Computed values

Formula	System	Functional	Remark	Result
0.25 ML O(hcp)/Ru(0001)-(2×2)	surface Ru atom (bonded to 9 Ru, and to Cl of the adsorbate; 1.2 Å below the adsorbate-free surface's top heavy atom) beside intact adsorbed MoOCl4, adsorbed at an areal density of 0.99/nm²	PBEsol ΔSCF on r2SCAN+rVV10 geometries	its lab check passed, but had no case like this; at best metastable, as a reacted form is lower	core-level Ru 3d5/2 binding energy (from the Fermi level, calibrated to one measured line) 279.70 eV; core-level Ru 3d5/2 binding-energy shift (relative to the substrate's own line) -0.29 eV
clean RuAl(110) slab	surface Ru atom (bonded to 6 Al and 4 Ru, and to Zn of the adsorbate; level with the adsorbate-free surface's top heavy atom; one of 2 alike) beside reacted ZnMe2 (split into CH3Zn (on Ru) and CH3 (on Al and Ru)), adsorbed at an areal density of 1.00/nm²	PBEsol ΔSCF on r2SCAN+rVV10 geometries	its lab check passed, but had no case like this; its calibration, in a metal, may not carry over; other products may be lower	core-level Ru 3d5/2 binding energy (from the Fermi level, calibrated to one measured line) 278.59 eV